Compound; Space group; Case; Functional; DMFT magnetic-ion character of the band-edge states (lesser of the two edge values, 0 if there is no gap or a broad band defines it) [%]
cubic MgCo2Sn; #225; double counting: fixed, kelvin: 600; PBEsol+DMFT at 600 K with a fixed double counting; 0.0